Simulation summary

We ran r2SCAN on Y₃IrO₇ (Cmcm) and found that its nearest neighbours (Ir–O) is 1.96 Å and its nearest neighbours (Y–O) is 2.20 Å.
When BaGa₂SiSe₆ (P1) is calculated with r2SCAN+rVV10, the nearest neighbours (Si–Se) is 2.27 Å, the nearest neighbours (Ga–Se) is 2.37 Å and the nearest neighbours (Ba–Se) is 3.49 Å.